Simulation summary

compound & symmetry & theory & shear elastic modulus [GPa] & Young's modulus of elasticity [GPa] \\
\hline
V9O22 & P21/m & DFT-r2SCAN & 41 & 104 \\